Simulation summary

- Zn4CdAu2Ir (space group R-3m): MACE-MPA-0 (machine-learned potential) (remark: without LO-TO splitting) highest Γ-point phonon frequency 163 cm-1
- AgRb3O2 (space group R-3c): SevenNet-0 (machine-learned potential) (remark: without LO-TO splitting) highest Γ-point phonon frequency 490 cm-1